First-principles data

gas-phase dissociative ionization e⁻ + BMe2(SiMe3) → BMe(SiMe3)⁺ + CH3 + 2 e⁻; B2GP-PLYP-D3(BJ)//ωB97X-D3(BJ) (remark: not checked against measurements); 0 K thermochemical threshold energy 10.08 eV